First-principles data

IrHf7 (space group I4/mmm, #139) was studied in r²SCAN, where its D(E) averaged from about 0.2 eV below to about 0.2 eV above EF equals 1.149 states/eV per atom. B19 PtMo ((010) in-plane biaxial strain of -2.4%) was studied in MS-PBEl, where its D(E) averaged from about 0.2 eV below to about 0.2 eV above EF equals 0.701 states/eV per atom, its avg. Fermi velocity vF equals 3.678 10⁵ m/s, its strain energy equals 37.15 meV/atom and its mean biaxial stress (tension positive) equals -16.22 GPa. Within PBEsol, RhTi3 (space group Pm-3n, #223) is found to have a D(E) averaged from about 0.2 eV below to about 0.2 eV above EF of 1.468 states/eV per atom. CuCrTe4 (space group P2/m, #10) was studied in PBEsol+SOC, where its D(E) averaged from about 0.2 eV below to about 0.2 eV above EF equals 0.408 states/eV per atom, its highest spin moment of any atom equals 2.840 Bohr magnetons and its largest magnitude of the atomic orbital moment μL equals 0.003 Bohr magnetons. Within r2SCAN+SOC, SrPt2Cd3 (space group P6/mmm) is found to have a D(E) averaged from about 0.2 eV below to about 0.2 eV above EF of 0.383 states/eV per atom. SnHgCu2Se2Te2 (space group Fmm2, #42) (uniaxially strained by +0.5% along [010]) was studied in optB88-vdW, where its D(E) averaged from about 0.2 eV below to about 0.2 eV above EF equals 0.138 states/eV per atom, its strain energy equals 0.117 meV/atom and its uniaxial stress σ (positive in tension) equals 0.206 GPa. Within rev-vdW-DF2, Pd2Pt (space group Cmcm, #63) is found to have a D(E) averaged from about 0.2 eV below to about 0.2 eV above EF of 1.963 states/eV per atom. GaZrSc (space group P4/nmm, #129) was studied in LDA, where its D(E) averaged from about 0.2 eV below to about 0.2 eV above EF equals 0.711 states/eV per atom. Within r2SCAN+rVV10, ScLaSe2 (space group P4/mmm, #123) is found to have a D(E) averaged from about 0.2 eV below to about 0.2 eV above EF of 0.709 states/eV per atom and an avg. Fermi velocity vF of 5.400 10⁵ m/s. Within LDA, GaGeSb (space group P-3m1, #164) is found to have a D(E) averaged from about 0.2 eV below to about 0.2 eV above EF of 0.070 states/eV per atom, a Hill shear modulus of 34.61 GPa, an E_VRH of 86.62 GPa, a second-order elastic constant C11 of 105.0 GPa, a second-order elastic constant C12 of 33.21 GPa and a second-order elastic constant C13 of 31.97 GPa. Within HSE06, Ni2PtMo (space group Pmm2, #25) is found to have a D(E) averaged from about 0.2 eV below to about 0.2 eV above EF of 0.445 states/eV per atom and an avg. Fermi velocity vF of 5.561 10⁵ m/s. Within PBEsol, AlGaAu2Ca (space group I-4m2, #119) (in the CaZn2GaAl lattice) is found to have a D(E) averaged from about 0.2 eV below to about 0.2 eV above EF of 0.442 states/eV per atom, a direction-averaged Drude plasma frequency of 6.486 eV, a ħω_p,ab of 6.796 eV, a c-axis Drude plasma frequency of 5.817 eV, a directionally averaged resistivity–mean free path product of 9.817 10⁻¹⁶ Ω m² and a basal-plane ρλ of 8.889 10⁻¹⁶ Ω m². Pd7Sr (space group Fm-3m, #225) was studied in r²SCAN, where its D(E) averaged from about 0.2 eV below to about 0.2 eV above EF equals 1.320 states/eV per atom. GaCuO2 (space group I-42d, #122) was studied in mBEEF, where its D(E) averaged from about 0.2 eV below to about 0.2 eV above EF equals 0.544 states/eV per atom and its energy relative to the R-3m phase equals 151.3 meV/atom. AuTaTiC (space group R3m, #160) was studied in LDA, where its D(E) averaged from about 0.2 eV below to about 0.2 eV above EF equals 0.380 states/eV per atom and its avg. Fermi velocity vF equals 2.408 10⁵ m/s. Ag2Pt3Sr (space group P6/mmm, #191) was studied in PBEsol, where its D(E) averaged from about 0.2 eV below to about 0.2 eV above EF equals 0.362 states/eV per atom, its Hill shear modulus equals 60.60 GPa, its E_VRH equals 158.8 GPa, its second-order elastic constant C11 equals 224.8 GPa, its second-order elastic constant C12 equals 97.24 GPa and its second-order elastic constant C13 equals 86.22 GPa.